Simulation summary

transition-state theory on RPBE with PBEsol's prefactor run on a single Hf adatom on W(211) (remark: the same calculation in r2SCAN+rVV10 missed its lab check on barriers) finished: adatom hop rate per path along the second-easiest diffusion direction at 25 °C = 1.2e-32 s⁻¹, adatom hop rate per path along the second-easiest diffusion direction at 100 °C = 1e-23 s⁻¹, adatom hop rate per path along the second-easiest diffusion direction at 250 °C = 1.5e-13 s⁻¹, adatom hop rate per path along the second-easiest diffusion direction at 400 °C = 6.6e-08 s⁻¹
transition-state theory on PBEsol with r2SCAN+rVV10's prefactor run on Ge_1 on Cu(110) (remark: the same calculation in r2SCAN+rVV10 missed its lab check on barriers) finished: adatom hop rate per path along the second-easiest diffusion direction at 25 °C = 5.2e-12 s⁻¹, adatom hop rate per path along the second-easiest diffusion direction at 100 °C = 3e-07 s⁻¹, adatom hop rate per path along the second-easiest diffusion direction at 250 °C = 0.083 s⁻¹, adatom hop rate per path along the second-easiest diffusion direction at 400 °C = 86 s⁻¹
transition-state theory on RPBE with PBEsol's prefactor run on a single Ag adatom on Mo(100) (remark: the same calculation in r2SCAN+rVV10 missed its lab check on barriers) finished: adatom hop rate per path along the second-easiest diffusion direction at 25 °C = 1.6e+06 s⁻¹, adatom hop rate per path along the second-easiest diffusion direction at 100 °C = 2.6e+07 s⁻¹, adatom hop rate per path along the second-easiest diffusion direction at 250 °C = 6.5e+08 s⁻¹, adatom hop rate per path along the second-easiest diffusion direction at 400 °C = 3.9e+09 s⁻¹
transition-state theory on RPBE with r2SCAN+rVV10's prefactor run on a single In adatom on Al(110) (remark: the same calculation in r2SCAN+rVV10 missed its lab check on barriers) finished: adatom hop rate per path along the second-easiest diffusion direction at 25 °C = 3200 s⁻¹, adatom hop rate per path along the second-easiest diffusion direction at 100 °C = 180000 s⁻¹, adatom hop rate per path along the second-easiest diffusion direction at 250 °C = 1.8e+07 s⁻¹, adatom hop rate per path along the second-easiest diffusion direction at 400 °C = 2.3e+08 s⁻¹